{"compound": "Mo on Al's site near the interface of amorphous Al2O3 on amorphous InGa3Zn2O8", "system": "0.0 Å into the amorphous InGa3Zn2O8 from interface 1, at a site bonded to 5 O", "method": "HISS", "remark": "one site in one model; shallow levels aren't counted", "equilibrium charge state for EF = E_VBM of a-InGa3Zn2O8 [e]": 3, "stable charge state at the CBM of amorphous InGa3Zn2O8 [e]": 1}
{"compound": "In on Hf's site near the interface of amorphous HfO2 on amorphous InGa3Zn2O8", "system": "5.7 Å into the amorphous HfO2 from interface 2, at a site bonded to 7 O", "method": "HISS", "remark": "one site in one model; shallow levels aren't counted; includes a wider rearrangement of the stack", "equilibrium charge state for EF = E_VBM of a-InGa3Zn2O8 [e]": 1, "stable charge state at the CBM of amorphous InGa3Zn2O8 [e]": -1}